According to HSE06-D3(BJ)//r²SCAN+rVV10, the reaction MoO2Cl2 → MoO2Cl* + Cl* at a full inhibitor layer of butanethiol (bound by BuSH + OH* → C4H9S* + H2O; 5.2 per nm²), less one molecule per cell, on a-InGaZnO4 with a surface OH coverage of 6.9 per nm² (cell footprint 1.16 nm²) (remark: not checked against measurements; one patch of a glass that a learned potential made; the slab has a lower form; the top may be a constrained point on the way into the layer) has an ETS relative to the separated reactants of -0.58 eV.

At the binary-encounter-Bethe (BEB) theory on Hartree-Fock orbitals with an ωB97M-V threshold level, gaseous ZnMe2(NH3) (name: amminedimethylzinc) (remark: not checked against measurements) shows an electron-impact ionization rate constant (Maxwellian EEDF, Te = 2 eV) of 4.2e-16 m³/s, an electron-impact ionization rate constant (Maxwellian EEDF, Te = 3 eV) of 3e-15 m³/s, an electron-impact ionization rate constant (Maxwellian EEDF, Te = 5 eV) of 1.8e-14 m³/s and an electron-impact ionization rate constant (Maxwellian EEDF, Te = 10 eV) of 8.7e-14 m³/s.

According to r²SCAN+rVV10, the reaction GeCl4 → GeCl3* + Cl* on 2×1-reconstructed Si(100) with both atoms of each dimer terminated by one H apiece (cell footprint 1.18 nm²) (remark: this method missed its lab check on barriers) has an activation energy Ea referenced to the adsorbed state of 2.31 eV and an ETS relative to the separated reactants of 1.99 eV.

At the dielectric-dependent range-separated hybrid r²SCAN level, substitutional niobium on the tungsten sublattice of an unsupported 2H-WS2 monolayer at 2% tensile biaxial strain (remark: a charge is only barely stable) shows a charge state with the lowest formation energy at midgap EF of -1 e, a most positive stable charge state of 1 e and a q_min (stable charge states) of -1 e.

At the r²SCAN+rVV10 level, anatase TiO2 with 1 Gd for Ti and 1 interstitial H in 8 formula units (lowest arrangement found, stress-free, space group P1, the ideal anatase cell's axes a ≤ b) (remark: not checked against measurements; the cell is polar, so this may be a frozen ferroelectric's response; includes local shifts around the defects) shows a polarization estimated from nominal ionic charges of 6.0 μC/cm².

According to r2SCAN, a Si dangling bond (backed by two Si and one O) with added F near the interface of HfO2 on Si(001) (0.6 Å into the Si from interface 2, the lower (001) face of Si against HfO2) (remark: one site in one model; the site was built around H, so may be tight; a lower structure may be missing; not checked against measurements) has a defect binding energy (positive if binding is favorable) relative to F_i placed 7.9 Å inside the Si, with the Fermi energy at the VBM of Si of 3.12 eV, a fluorine binding energy relative to its interstitial position 7.9 Å into the silicon (Fermi energy at the centre of the Si band gap, positive if favourable) of 3.50 eV and a binding energy EB in the n-type limit (EF at the Si CBM, reference: F interstitial 7.9 Å into the Si, positive means bound) of 3.61 eV.

According to HISS, N occupying the oxygen site in amorphous 4:2:3 In-Ga-Zn oxide (original O-site coordination: Ga, Zn and In at 1.85, 1.87 and 2.14 Å, respectively) (remark: a learned potential made the glass; not checked against measurements, and a related check on crystals missed; one site in one model) has a transition level (+/-) below Ec of 1.02 eV and a transition level (+/-) above Ev of 1.95 eV.

At the RPBE//r²SCAN+rVV10 level, the etch step *ZrF5 + HF(g) → *ZrF5-F + H (on 1 O) (HF splitting its H-F bond) on fluorinated monoclinic ZrO2(-111), with 18.0 F per nm² (1.33 nm² cell) (remark: not checked against measurements; a lower path may exist; a surface atom is also pulled from its site; the surface is metastable, as it has a lower form) shows a forward barrier from the adsorbed state of 1.11 eV, a TS energy relative to isolated reactants of 1.12 eV and an energy barrier for the reverse reaction of 0.74 eV.

According to r2SCAN, an O atom (bonded to 1 In, 1 Ga and 2 Zn; 3.00 Å from the defect) at an O vacancy (charge 0; the missing O was bonded to 1 Ga and 2 Zn; nearest metals Ga at 1.6 Å, Zn at 1.6 Å, Zn at 2.8 Å, Zn at 3.0 Å and Zn at 3.3 Å) in amorphous multicomponent oxide with In, Ga and Zn cations in a mole ratio of 2:1:1 (remark: not checked against measurements; a learned potential made the glass; with the core hole its sign may differ) has an O 1s binding energy shift in the initial-state approximation, relative to the O mean in the pristine film of 0.20 eV and an O 1s binding energy shift in the initial-state approximation, relative to the same atom without the defect of -0.14 eV.

At the ωB97M-V/SMD//B3LYP-D4 level, the first intermediate in the aqueous cleavage of the Si-N bond of SiF3-NH2 (a cluster model of silicon nitride) by water (helped by H3PO4) (3 further explicit waters, etchant at 1 mol/L, associative path; at this point: adduct) shows a Wiberg index of the scissile Si–N bond to the leaving group of 0.74, an IAO-derived charge of the silicon center of 2.00 e, an IAO charge on the leaving N of -1.00 e and a new-bond Si–O Wiberg index of 0.56.

At the r²SCAN on r²SCAN+rVV10 geometries level, a surface Hf atom (bonded to 6 O, and to N of the adsorbate; 1.8 Å below the adsorbate-free surface's top heavy atom) beside intact adsorbed NMe3 on hydroxylated (-111) surface of monoclinic HfO2 with 2.3 terminal and 2.3 bridging OH groups per nm² (θ = 0.76 nm⁻²) shows a Bader atomic charge q(Hf) in the electronic ground state of 2.64 e and a Bader charge on Hf in the core-hole state, including the charge of the hole of 2.77 e.

At the r²SCAN + a Boltzmann size-effect model level, delta-Pd2Al3 (single-crystalline, specularity parameter p = 0, average over crystal orientations) (remark: not checked against measurements; its bulk resistivity comes from a calculation that missed its lab check) shows a 295 K resistivity of a square nanowire, 5 nm × 5 nm cross-section of 36.8 μΩ cm, a 295 K resistivity of a square nanowire, 10 nm × 10 nm cross-section of 21.7 μΩ cm, a 295 K resistivity of a square nanowire, 20 nm × 20 nm cross-section of 13.9 μΩ cm and a 295 K resistivity of a square nanowire, 50 nm × 50 nm cross-section of 9.20 μΩ cm.

According to transition-state theory on r²SCAN+rVV10, the reaction MoCp2H2 → MoH(C5H5)2* + H* (MoCp2H2 = bis(cyclopentadienyl)dihydridomolybdenum) on a-MoO3 surface (4.1 OH nm⁻²) representing the native oxide of molybdenum (cell footprint 1.46 nm², gas pressure set to 10 Pa) (remark: this method missed its lab check on sticking probabilities; one patch of a glass that a learned potential made; the path was followed in a higher electronic state; with estimated vibrations) has an Arrhenius Ea of the reaction from the adsorbed state at 250 °C of 1.30 eV, a log10 of the prefactor of the reaction from the adsorbed state in s⁻¹ at 250 °C of 13.8, a log10(k/s⁻¹) from the adsorbed state at 250 °C of 1.3, a log10 of the back-reaction rate constant in s⁻¹ at 250 °C of 11.8 and a log10 of the site-normalised forward rate (s⁻¹) at 250 °C, reverse step neglected of 1.3.

According to r2SCAN, Co on a lattice site in hexagonal titanium (Ti) (P63/mmc) (remark: not checked against measurements) has a dissolution energy of Co, referenced to bulk Co of 0.35 eV.

At the r2SCAN level, an O atom (bonded to 1 Ga and 2 Zn; 2.69 Å from the defect) at an O vacancy (charge 0; the missing O was bonded to 1 In and 3 Zn; nearest metals Zn at 1.5 Å, Zn at 1.7 Å, Zn at 1.8 Å, In at 2.3 Å and Zn at 3.3 Å) in amorphous multicomponent oxide with In, Ga and Zn cations in a mole ratio of 1:1:4 (remark: such values missed their lab check; a learned potential made the glass) shows an electric quadrupole coupling constant C_Q of the O-17 nucleus of 5.01 MHz and an EFG asymmetry parameter η of 0.67.

According to rev-vdW-DF2, Al(C2H5)Cp adsorbed on Al/Co-terminated CoAl(110) has a net Bader charge of the adsorbate of -0.33 e, an adsorbate-induced work function change, one adsorbate per 0.91 nm² of -0.79 eV and a highest-frequency harmonic mode of the adsorbate of 3042 cm-1.

At the HSE06 at r²SCAN's lattice level, the N–N complex (N_C–N_i) in 4H-silicon carbide (P63mc) (4H polytype, charge 0, Cs symmetry, local vibrational mode: the highest of 5, shared by the defect's N and N) shows a harmonic vibrational frequency of 1279 cm-1.

According to r2SCAN, an O atom (neighbours Ga at 1.80 Å (which has 4 O), Zn at 2.06 Å (5 O), In at 2.09 Å (6 O)) in amorphous multicomponent oxide with In, Ga and Zn cations in a mole ratio of 2:2:1 (quenched sample no. 4, free of defects) (remark: not checked against measurements; a learned potential made the glass) has an O 1s binding energy shift in the initial-state approximation, relative to the O mean in the pristine film of -0.80 eV.

At the a mean-field microkinetic model on rev-vdW-DF2 (worse than guessing on published processes) level, thermal ALD of RuAl on Al-terminated RuAl(100) from Ru(chd)(CO)3, then Al(C2H5)3 (doses: 10 Pa for 2 s then 100 Pa for 10 s, with 5 s purges, chd: 1,3-cyclohexadiene) (remark: this model missed its lab check; growth from the precursor alone may be false; the model has no sink for the precursor's carbon, so any that stays limits growth; no growth of RuAl, with solid Al2O3 favoured; that may be false, as this functional puts deposition too far uphill; the co-reactant alone keeps depositing its own metal; not yet steady) shows a net areal density of Al atoms added per cycle at 200 °C of 0.32 atoms/nm² and a net areal density of Ru atoms added per cycle at 200 °C of 0.00 atoms/nm².

At the ωB97X-D3(BJ) level, gaseous RuCpCl(CO)2⁻ (doublet, anion of: dicarbonylchloro(cyclopentadienyl)ruthenium) shows a Hirshfeld atomic charge of Ru of 0.28 e, a Hirshfeld charge on the Cp ligand of -0.35 e, a Hirshfeld atomic charge of Cl of -0.56 e, a sum of the C and O Hirshfeld charges in each carbonyl ligand of -0.19 e, a Hirshfeld spin on Ru of 0.68 and a Hirshfeld spin population on the Cp ligand of 0.14.

According to r²SCAN+rVV10//rev-vdW-DF2, the reaction Ti(Cp)* → Ti(cyclo[CCHCHCHCH])* + H* on Si-terminated C54-TiSi2(111) (remark: this method puts whole depositions too far uphill) has a reaction energy relative to isolated adsorbed species, without coadsorbate interactions of 0.62 eV.

At the CCSD(T)//ωB97X-D3(BJ) level, gaseous SiHClBr (name: bromochlorosilyl radical) shows an adiabatic IE of 7.69 eV.

According to a mean-field microkinetic model on optB88-vdW//rev-vdW-DF2 (worse than guessing on published processes), thermal ALD growth of Mo on the Mo(321) surface by alternating pulses of (η5-C5H5)Mo(CO)2(NO) and O2 (doses: 10 Pa for 2 s then 100 Pa for 10 s, with 5 s purges) (remark: this model missed its lab check; every site acts as a step edge in the model; the model has no sink for the precursor's carbon, so any that stays limits growth; saturation is unsure, as dense layers rebuild the surface; self-limited growth, with solid MoO2 favoured) has a net areal density of Mo atoms added per cycle at 300 °C of 4.8 atoms/nm².

At the r²SCAN-D4//ωB97X-D3(BJ) level, the gas-phase dissociative ionization e⁻ + AlMe(NH2)2 → AlMe(NH2)⁺ + NH2 + 2 e⁻ (remark: not checked against measurements) shows a thermodynamic threshold energy at 0 K of 10.88 eV.